DFT results

When trigonal As2C2NbV3 (P3m1, trigonal) is calculated with r²SCAN, the real part of the dielectric function at 633 nm is -1.6 and the dielectric loss factor ε″ at 633 nm wavelength is 22. When triclinic Ag2Br8KSn (P-1, triclinic) is calculated with r²SCAN+rVV10, the volume is 30.3 Å³ per atom. When hexagonal FeHf6Te2 (P-62m, hexagonal) is calculated with r²SCAN, the d ln M/d ln V is 4.71 and the bulk modulus B is 128 GPa. When orthorhombic CdCsSe3Sm (Cmcm, orthorhombic) is calculated with r²SCAN+rVV10 shifted to the HSE06 gap (remark: 4f levels left out), the E_onset (direct absorption, α = 1/μm) is 3.14 eV, the calculated absorption edge offset above Eg is 0.10 eV, the E_onset (direct absorption, α = 10/μm) is 3.48 eV, the α at 589 nm (direct transitions only) is 0.00 per μm and the ideal solar cell efficiency η (thickness L = 0.5 μm, direct absorption) is 3.2 %. We ran r²SCAN on tetragonal Pd5TiZn4 (P4/mmm, tetragonal) (remark: metallic, and in good metals electrons carry most of the heat) and found that its Pugh's ductility index (B/G) is 2.73, its longitudinal acoustic velocity is 4.96 km s⁻¹, its transverse wave speed cT is 2.46 km s⁻¹, its average speed of sound is 2.76 km s⁻¹, its TD is 339 K and its amorphous limit of the lattice thermal conductivity is 0.94 W m-1 K-1. When hexagonal CuInLu (P-62m, hexagonal) is calculated with r²SCAN, the imaginary part of the interband dielectric function at 0.5 eV is 22, the imaginary part of the interband dielectric function at 0.75 eV is 38, the imaginary part of the interband dielectric function at 1 eV is 42, the imaginary part of the interband dielectric function at 1.25 eV is 33, the imaginary part of the interband dielectric function at 1.5 eV is 29 and the imaginary part of the interband dielectric function at 2 eV is 16. When tetragonal AlHf2Pt2Sb (I-42d, tetragonal) is calculated with r²SCAN, the electron effective mass in the ab plane is 0.72 m_0 and the electron mass parallel to the c-axis is 1.0 m_0. We ran r²SCAN on trigonal Cu4Pd7Sn (P-3m1, trigonal) and found that its free-carrier plasma energy without interband screening is 5.22 eV, its lowest unscreened intraband plasma energy over electric-field directions is 5.02 eV, its localized surface plasmon resonance quality factor −ε1/ε2 at 633 nm is 0.62, its total solar absorptance of an opaque surface is 33 %, its luminous transmittance T_lum for a 10 nm thin film is 30 % and its width of the energy range where the principal components of Re ε differ in sign is 0.00 eV. When C11H9AgCl4N2O2 (P21) is calculated with r²SCAN+rVV10, the splitting of the top two valence bands is 0.32 eV. We ran r²SCAN on monoclinic BaCu3Ga2 (C2/m, monoclinic) and found that its main component Vzz of the EFG tensor at Ba is -11.5 ×10²¹ V/m², its barium electric field gradient (EFG) asymmetry parameter is 0.16, its Ba quadrupolar coupling constant CQ (absolute value) is 65.6 MHz and its maximum barium nuclear quadrupole resonance (NQR) frequency is 32.9 MHz. When orthorhombic S2SeSr3 (Immm, orthorhombic) is calculated with r²SCAN+rVV10, the hole effective mass along the a axis is 0.68 m_0, the hole effective mass along the c axis is 0.92 m_0 and the b-axis hole effective mass is 1.1 m_0. When tetragonal CoGe2Mn2RhTi2 (P-4m2, tetragonal) is calculated with r²SCAN, the volume is 12.6 Å³ per atom. When monoclinic Cl4F2Rb2Sn (C2/m, monoclinic) is calculated with r²SCAN+rVV10, the average partial charge on rubidium by Bader partitioning is 0.89 e, the average partial charge on tin by Bader partitioning is 2.41 e, the average partial charge on chlorine by Bader partitioning is -0.66 e and the average partial charge on fluorine by Bader partitioning is -0.77 e. We ran r²SCAN on tetragonal ordered Mg0.75Zn0.25O (P4/mmm, tetragonal) and found that its incompressibility is 173 GPa. We ran r²SCAN on orthorhombic AsCu5Ni6 (Immm, orthorhombic) and found that its 3d-projected electron count per Ni site in the occupied bands is 8.9, its nickel 3d band centre (filled states only, Fermi level at zero) is -1.67 eV, its 3d-projected electron count per Cu site in the occupied bands is 9.7, its copper 3d band centre (filled states only, Fermi level at zero) is -2.85 eV, its 4s-projected electron count per As site in the occupied bands is 1.6 and its arsenic 4s band centre (filled states only, Fermi level at zero) is -12.73 eV. When tetragonal BiCeN2Np (I4mm, tetragonal) is calculated with r²SCAN, the 2p-projected electron count per N site in the occupied bands is 3.6 and the nitrogen 2p band centre (filled states only, Fermi level at zero) is -3.31 eV. When TaVGaC (P-6m2) is calculated with r²SCAN, the V spin moment magnitude (with SOC) is 0.37 μB. When C6H16F6N2OTi (P-1) is calculated with r²SCAN+rVV10, the hole effective mass at 10 degrees from the crystallographic a direction is 47 m_0. We ran r²SCAN on Sr4Zn6F19 (I23) and found that its 3d-projected electron count per Zn site in the occupied bands is 10, its zinc 3d band centre (filled states only, Fermi level at zero) is -8.89 eV, its 2p-projected electron count per F site in the occupied bands is 5.8 and its fluorine 2p band centre (filled states only, Fermi level at zero) is -8.40 eV. When triclinic C18H14Cl2N2O2 (P-1, triclinic) is calculated with r²SCAN+rVV10, the me* is 9.20 m_0. When tetragonal BaPd2SbSn (P4/nmm, tetragonal) is calculated with r²SCAN, the volume is 24.7 Å³ per atom. When trigonal Cl6CsSnTm (P312, trigonal) is calculated with HSE06 (remark: 4f levels left out), the calculated minimum direct energy gap is 4.90 eV, the calculated energy gap including spin-orbit interaction is 4.63 eV and the calculated spin-orbit-corrected direct band-gap energy is 4.63 eV. We ran r²SCAN on SrPd3Al2 (P6/mmm) and found that its formation energy from the elements is -0.86 eV/atom. We ran r²SCAN+rVV10 on hexagonal Cm2Cu2I (P-6m2, hexagonal) and found that its mean net Bader charge per curium atom is 1.28 e, its average partial charge on copper by Bader partitioning is -0.88 e and its average partial charge on iodine by Bader partitioning is -0.81 e. When trigonal F6HfTl2 (P-3m1, trigonal) is calculated with r²SCAN, the main component Vzz of the EFG tensor at F is 3.13 ×10²¹ V/m² and the fluorine electric field gradient (EFG) asymmetry parameter is 0.49. When tetragonal GeHgK2O4 (I-4, tetragonal) is calculated with r²SCAN, the me* is 0.46 m_0. When tetragonal As2Co4Zr (P42/mnm, tetragonal) is calculated with r²SCAN + SOC, the orbital contribution to the Co magnetic moment with spins oriented along the c axis is 0.066 μB and the Co orbital moment for magnetization along [110] is 0.061 μB. We ran r²SCAN+rVV10 shifted to the HSE06 gap on triclinic Br4ClPd (P-1, triclinic) and found that its calculated absorption edge offset above Eg is 0.08 eV, its E_onset (direct absorption, α = 10/μm) is 2.16 eV and its ideal solar cell efficiency η (thickness L = 0.5 μm, direct absorption) is 28.2 %. When trigonal InIrO6Rh (P-31c, trigonal) is calculated with r²SCAN, the magnetisation μ0M is 0.34 T and the spin polarisation P(EF) is -100 %. When FeScO3 (P63cm) is calculated with r²SCAN+U, the volume is 11.1 Å³ per atom. When monoclinic BFeH5NO9P2 (P21/c, monoclinic) is calculated with r²SCAN+U, the maximum spin moment within an atomic sphere is 4.04 μB, the average spin splitting within 1 eV below the valence band maximum is 0.012 eV, the avg. spin splitting (CBM to CBM + 1 eV) is 0.001 eV and the E(best non-AM order) − E(best AM order) is 0.3 meV per magnetic atom. When tetragonal CrFeNb2 (P4/mmm, tetragonal) is calculated with r²SCAN, the Cr quadrupolar coupling constant CQ (absolute value) is 7.14 MHz, the maximum chromium nuclear quadrupole resonance (NQR) frequency is 3.57 MHz, the main component Vzz of the EFG tensor at Fe is 0.62 ×10²¹ V/m² and the iron electric field gradient (EFG) asymmetry parameter is 0.00.